First-principles data

| compound | case | method | remark | (+/-) charge transition level below the CBM [eV] | (+/-) charge transition level above the VBM [eV] |
|---|---|---|---|---|---|
| N on O's site in amorphous In-Zn oxide (In:Zn = 1:5) | at an O site originally bonded to Zn at 2.08 Å, Zn at 2.08 Å, In at 2.20 Å, In at 2.31 Å | HISS | a learned potential made the glass; not checked against measurements, and a related check on crystals missed; one site in one model | 1.09 | 1.87 |